Calculated properties

With r²SCAN+U, we obtain for CaLaFeO4 in P4/nmm a density of 5.41 g/cm³ and an energy above competing phases of 60 meV/atom.
With r²SCAN+U, we obtain for ordered Sr0.25Ca0.75CrO2 in Pmm2, No. 25 a density of 4.22 g/cm³ and an energy above competing phases of 128 meV/atom.
Calculations on Bi (elemental bismuth) in I41/a, No. 88 with r²SCAN+rVV10 yield a density of 9.37 g/cm³, an energy above competing phases of 94 meV/atom, a cohesive energy of 2.43 eV/atom and a states at Fermi level of 0.22 per eV per atom. In the lab, Bi (R-3m) shows a cohesive energy of 207 kJ/mol (atomisation energy). In the lab, Bi (α, R-3m) shows a density of 9.808 g/cm³.
Calculations on CoScVS4 in P4122 with r²SCAN+rVV10 yield a density of 3.68 g/cm³, an energy above competing phases of 193 meV/atom, a cohesive energy of 4.98 eV/atom and a states at Fermi level of 0.33 per eV per atom.
With r²SCAN+rVV10, we obtain for HfN5PZn3 in P21, No. 4 a density of 6.91 g/cm³, an energy above competing phases of 25 meV/atom and a cohesive energy of 4.75 eV/atom.
With r²SCAN+U, we obtain for CrVO4 (chromium(III) vanadate) in Cc, No. 9 a density of 4.61 g/cm³ and an energy above competing phases of 41 meV/atom.
Calculations on TiP (titanium(III) phosphide) in I41md, No. 109 with r²SCAN+rVV10 yield a density of 4.22 g/cm³, a cohesive energy of 5.38 eV/atom and a states at Fermi level of 0.614 per eV per atom. As measured, TiP (P63/mmc) has a density of 4.08 g/cm³ (crystal or theoretical maximum density).
With r2SCAN meta-GGA, we obtain for NaBrO3 (sodium bromate) in R3c, No. 161 a density of 3.41 g/cm³, an energy above competing phases of 145 meV/atom and a cohesive energy of 2.78 eV/atom. As measured, NaBrO3 (P213) has a density of 3.34 g/cm³ (290.7 K).
Calculations on AlF3Mn2O2 in P-1, No. 2 with r²SCAN+U yield a density of 3.92 g/cm³ and an energy above competing phases of 49 meV/atom.
Calculations on Ag4Te4W in P-3m1, No. 164 with r²SCAN+rVV10 yield a density of 8.52 g/cm³, an energy above competing phases of 217 meV/atom, a cohesive energy of 3.33 eV/atom and a states at Fermi level of 0.42 per eV per atom.
Calculations on Al2SnSi2 in Pmma (no spin) with r2SCAN meta-GGA yield a density of 3.68 g/cm³, a cohesive energy of 3.89 eV/atom and a states at Fermi level of 0.227 per eV per atom.
With r²SCAN+U, we obtain for Ti3V2O8 in P42/nnm a density of 4.39 g/cm³ and an energy above competing phases of 122 meV/atom.
With r²SCAN+rVV10, we obtain for TiGeNbTe4 in Cm a density of 6.68 g/cm³, an energy above competing phases of 246 meV/atom, a cohesive energy of 4.07 eV/atom and a states at Fermi level of 0.24 per eV per atom.
Calculations on H4MnV in P4/mmm, No. 123 with r2SCAN meta-GGA yield a density of 4.52 g/cm³, an energy above competing phases of -7 meV/atom, a cohesive energy of 3.04 eV/atom and a states at Fermi level of 0.19 per eV per atom.
Calculations on Cu2O5Zr in C2/m, No. 12 with r2SCAN meta-GGA yield a density of 4.98 g/cm³, an energy above competing phases of 176 meV/atom, a cohesive energy of 5.08 eV/atom and a states at Fermi level of 0.06 per eV per atom.
Calculations on Zr2CO6 in P-1 with r²SCAN+rVV10 yield a density of 4.39 g/cm³, an energy above competing phases of 49 meV/atom and a cohesive energy of 7.03 eV/atom.
With r2SCAN meta-GGA, we obtain for BMo3N6 in Cmc21, No. 36 (spin-restricted) a density of 6.10 g/cm³, a cohesive energy of 5.37 eV/atom and a states at Fermi level of 0.50 per eV per atom.
Calculations on F4FeNbO2 in P21/c, No. 14 with r²SCAN+U+rVV10 yield a density of 4.03 g/cm³ and an energy above competing phases of 10 meV/atom.
Calculations on Ag4CoS3 in R-3 with r²SCAN+rVV10 yield a density of 7.15 g/cm³, an energy above competing phases of 145 meV/atom, a cohesive energy of 3.46 eV/atom and a states at Fermi level of 0.56 per eV per atom.
With r2SCAN meta-GGA, we obtain for AlCoMnNi in Pmmm, No. 47 a density of 7.03 g/cm³, an energy above competing phases of 41 meV/atom, a cohesive energy of 4.51 eV/atom and a states at Fermi level of 0.28 per eV per atom.
Calculations on MgO5Ta2 in Cmc21, No. 36 with r2SCAN meta-GGA yield a density of 8.61 g/cm³, an energy above competing phases of 13 meV/atom and a cohesive energy of 6.94 eV/atom.
Calculations on Magnéli phase O11V6 with r²SCAN+U yield a density of 4.65 g/cm³ and an energy above competing phases of -1 meV/atom.
With r²SCAN+rVV10, we obtain for STe2Y2 in Pnma, No. 62 a density of 5.24 g/cm³, an energy above competing phases of 110 meV/atom and a cohesive energy of 5.18 eV/atom.
Calculations on K2MnO4 (dipotassium manganate) in Pnma, No. 62 with r²SCAN+U yield a density of 2.86 g/cm³ and an energy above competing phases of -6 meV/atom. In experiments on K2MnO4 (Pnma), the density is 2.8 g/cm³ (296 K).
Calculations on Co2O5Sb2 in C2/m, No. 12 with r²SCAN+U+rVV10 yield a density of 5.67 g/cm³ and an energy above competing phases of 86 meV/atom.
Calculations on FeMn2S3 in P63/mcm, No. 193 with r2SCAN meta-GGA yield a density of 4.44 g/cm³ and a cohesive energy of 4.18 eV/atom.
With r2SCAN meta-GGA, we obtain for Cd4Zn11Co2SnS18 in P3m1 a density of 4.36 g/cm³, an energy above competing phases of 40 meV/atom and a cohesive energy of 3.22 eV/atom.
With r2SCAN meta-GGA, we obtain for LiScO2 in Pnma a density of 3.44 g/cm³, an energy above competing phases of 33 meV/atom and a cohesive energy of 6.04 eV/atom.
With DFT (PBEsol), we obtain for CuAl in P213 a density of 5.66 g/cm³, an energy above competing phases of 70 meV/atom and a states at Fermi level of 0.26 per eV per atom. In experiments on CuAl (η, C2/m), the density is 5.31 g/cm³.
Calculations on B4Ca2Ir2Ru3 in Fmmm, No. 69 with r2SCAN meta-GGA yield a density of 8.87 g/cm³, an energy above competing phases of 66 meV/atom, a cohesive energy of 6.12 eV/atom and a states at Fermi level of 0.55 per eV per atom.
With r2SCAN meta-GGA, we obtain for CrMoN2 in P-3m1, No. 164 a density of 7.80 g/cm³, a cohesive energy of 5.31 eV/atom and a states at Fermi level of 0.318 per eV per atom.
Calculations on Ge3N4 (trigermanium tetranitride) in Pmn21, No. 31 with r2SCAN meta-GGA yield a density of 5.32 g/cm³ and a cohesive energy of 4.47 eV/atom. In experiments on Ge3N4 (rhombohedral, R-3), the density is 5.25 g/cm³ (pycnometry).